When Ca2Cu2In [Immm, No. 71] (on the lattice of Ba2Cu2In) is calculated with PET-OMat-S (machine-learned potential) (remark: doubtful: it relaxed to a cell whose proportions differ from the given one's by over 8%), the lowest optical phonon at the zone centre (negative if imaginary) is 49.91 cm⁻¹.
We ran PBEsol on BaCdO2 [P3121] and found that its lowest optical phonon at the zone centre (negative if imaginary) is 23.54 cm⁻¹, its mean electronic relative permittivity is 4.552, its long-wavelength refractive index (mean over directions) is 2.134 and its birefringence (extraordinary less ordinary index) is -0.006.
We ran CHGNet 0.3.0 (machine-learned potential) on fluorite-type AuIn2 (+1.5% uniaxial strain along [110]) and found that its lowest optical phonon at the zone centre (negative if imaginary) is 60.43 cm⁻¹.
We ran HSE06 on NbPt [Pmma, No. 51] (-0.8% uniaxial strain along [001]) and found that its lowest optical phonon at the zone centre (negative if imaginary) is 78.76 cm⁻¹.
When InMg3N3 [P4/mmm, No. 123] is calculated with SevenNet-0 (machine-learned potential), the lowest optical phonon at the zone centre (negative if imaginary) is 65.22 cm⁻¹.
We ran r2SCAN on CdHgTe4Zn2 [I-4, No. 82] and found that its lowest optical phonon at the zone centre (negative if imaginary) is 33.48 cm⁻¹, its mean lattice thermal conductivity at 300 K is 2.189 W/(m K), its lattice thermal conductivity across the c axis at 300 K is 2.264 W/(m K), its lattice thermal conductivity along the c axis at 300 K is 2.041 W/(m K) and its mean lattice thermal conductivity at 300 K with a single isotope of each element is 2.208 W/(m K).
When AuBaSn [P-6m2, No. 187] is calculated with WC, the lowest optical phonon at the zone centre (negative if imaginary) is 75.56 cm⁻¹.
When Nb3Al5 [Fmm2] is calculated with MACE-MPA-0 (machine-learned potential), the lowest optical phonon at the zone centre (negative if imaginary) is 91.93 cm⁻¹.